First-principles data

Q: What does r2SCAN meta-GGA give for Fe1 La2 N7 Si1 Sr2 Ti3 (space group P21/m, monoclinic)?
A: The density is 5.34 g/cm³, the energy above competing phases is 36 meV/atom, the cohesive energy is 5.73 eV/atom and the states at Fermi level is 0.10 per eV per atom.

Task: estimate the r2SCAN meta-GGA result for Ba2Zn3Se5 (space group I-4m2).
Answer: volume 26.0 Å³/atom

Task: estimate the r2SCAN+rVV10 result for La1 Ni2 Te5 Y1 (space group C2, monoclinic).
Answer: formation energy -1.01 eV/atom

Task: estimate the r2SCAN+rVV10 result for ScPtGe2As5 (space group P3m1).
Answer: volume 22.2 Å³/atom

Q: What does r2SCAN meta-GGA give for Fe3 In5 O12 (space group P-6m2, hexagonal)?
A: The largest atomic moment is 3.72 μB, the magnetisation is 0.00 T and the lead of parallel spins over the best other order is -245 meV per magnetic atom.

Task: estimate the r2SCAN meta-GGA result for Cu1 Hf2 Si3 (space group Imma, orthorhombic).
Answer: volume 15.7 Å³/atom

Q: What does r2SCAN meta-GGA give for Ge1 Sn2 (space group Cc, monoclinic)?
A: The volume is 30.9 Å³/atom.

Q: What does r2SCAN meta-GGA give for Ga2 O3 Ta1 (space group P21/m, monoclinic)?
A: The magnetic moment is 0.00 μB/atom.

Task: estimate the r2SCAN+rVV10 result for In1 Sc3 Se4 (space group C2/m, monoclinic).
Answer: calculated band gap 0.00 eV

Task: estimate the AMSET (on r2SCAN's bands) result for Ga1 Li1 P4 Sn2 (space group I-4, tetragonal) (light: lamp, lifetime: 1, gap: HSE06, bands: semilocal).
Answer: mobility of electrons in the cell 636.6 cm²/(V s) and mobility of holes in the cell 134.0 cm²/(V s)

Q: What does HSE06 hybrid DFT give for chalcopyrite ZnSnN2 (space group I-42d)?
A: The calculated band gap is 1.19 eV.

Task: estimate the r2SCAN meta-GGA result for Ir3 Mn1 (space group P63/mmc, hexagonal).
Answer: density 18.88 g/cm³, energy above competing phases 54 meV/atom, cohesive energy 6.35 eV/atom and states at Fermi level 0.95 per eV per atom

Q: What does r2SCAN meta-GGA give for Ni3 P2 Pd1 (space group P-62m, hexagonal)?
A: The density is 8.17 g/cm³, the energy above competing phases is 36 meV/atom, the cohesive energy is 4.62 eV/atom and the states at Fermi level is 0.62 per eV per atom.

Q: What does r2SCAN meta-GGA give for ordered Ta2.5Nb0.5C2 (space group C2/m, monoclinic)?
A: The formation energy is -0.62 eV/atom.

Q: What does r2SCAN meta-GGA give for LaPtNbO6 (space group P21/m)?
A: The density is 7.13 g/cm³, the energy above competing phases is 79 meV/atom and the cohesive energy is 6.09 eV/atom.

Task: estimate the r2SCAN meta-GGA result for Ni1 O5 Si1 Ti1 (space group Pnma, orthorhombic).
Answer: volume 11.0 Å³/atom